Computed values

When Se<sub>P</sub> (site 3 of 3) in In<sub>2</sub>NP in Cm, No. 8 (1 in 9) is calculated with HSE06, the substitution energy is -0.44 eV. We ran r²SCAN+D3(BJ) on an ultrathin sheet of AgBSe<sub>2</sub> in P-1, No. 2 (2 layers) and found that its directionally averaged hole effective mass (harmonic mean) is 1.707 m_e. We ran HSE06 on Hf substituting for Lu in LuCuO2 in P63/mmc (1 in 8) (remark: doubtful: it includes the strain energy of another functional's geometry) and found that its substitution energy is 2.35 eV. When ordered Rb<sub>0.5</sub>K<sub>2.5</sub>P in P3m1, No. 156 is calculated with r²SCAN, the m<sub>e</sub>* is 0.18 m_e.